[DFT (r2SCAN)] ScMgPdPt [F-43m]: electron occupation of the 3d subshell per scandium atom = 1.8, normalized first moment of the occupied Sc 3d projected density of states about EF = -2.89 eV, electron occupation of the 4d subshell per palladium atom = 9.4, normalized first moment of the occupied Pd 4d projected density of states about EF = -3.44 eV, electron occupation of the 5d subshell per platinum atom = 9.2, normalized first moment of the occupied Pt 5d projected density of states about EF = -3.67 eV
[DFT (r2SCAN)] CaZr2F10 [C2/c]: magnitude of the Zr quadrupole coupling constant = 19.3 MHz, highest NQR transition frequency for Zr = 5.25 MHz